DFT results

Within HSE06 hybrid DFT, an N atom (bonded to 2 Si at 1.62 to 1.69 Å with an angle of 117°; 2.4 Å from the defect's centre; 3.9 Å into the amorphous Si3N4 from the interface at the N face (000-1) of Al0.25Ga0.75N) at interstitial H (charge -1; 5.4 Å into the amorphous Si3N4 from the interface at the N face (000-1) of Al0.25Ga0.75N) in a stack of Si3N4 on polar Al0.25Ga0.75N surfaces (remark: one small model of the interface; includes a wider rearrangement of the stack) is found to have an intrinsic-atomic-orbital (IAO) charge of N (ground state) of -1.22 e.

Within HSE06 hybrid DFT, an N atom (bonded to 3 Si at 1.75 to 1.90 Å; 3.2 Å from the defect's centre; 3.1 Å into the amorphous Si3N4 from the interface) at an O vacancy (charge 0; 0.3 Å into the amorphous Si3N4 from the interface) in a stack of SiO2 film on Si3N4 (remark: one small model of the interface) is found to have an intrinsic-atomic-orbital (IAO) charge of N (ground state) of -1.07 e.

An N atom (bonded to 1 C at 1.55 Å and 2 Si at 1.78 to 1.80 Å; bonded to the added C; 0.9 Å into the 4H-SiC from the interface) at C on Si's site (charge 0; 0.9 Å into the 4H-SiC from the interface) in a stack of nitrided SiO2 on the (11-20) face of 4H-SiC was studied in HSE06 hybrid DFT (remark: one small model of the interface), where its intrinsic-atomic-orbital (IAO) charge of N (ground state) equals -0.83 e.